DFT results

At the LAK on r2SCAN geometries level, an In atom (bonded to 6 O; 3.55 Å from the defect) at an O vacancy (charge 0; the missing O was bonded to 2 In and 2 Zn; nearest metals Zn at 1.8 Å, In at 1.9 Å, Zn at 2.2 Å, In at 2.5 Å and In at 2.9 Å) in amorphous indium gallium zinc oxide with an atomic ratio of In:Ga:Zn = 2:1:2 (remark: such values missed their lab check, which had only other elements; a learned potential made the glass; it may ionize in a larger cell) shows a ¹¹⁵In NMR quadrupolar coupling parameter C_Q of 138 MHz.
At the LAK on r2SCAN geometries level, an In atom (bonded to 5 O at 2.01 to 2.20 Å) in low-density amorphous InGaZnO$_4$ (5.53 g/cm³) (quenched structure 4, no defects) (remark: such values missed their lab check, which had only other elements; a learned potential made the glass) shows a ¹¹⁵In NMR quadrupolar coupling parameter C_Q of -137 MHz.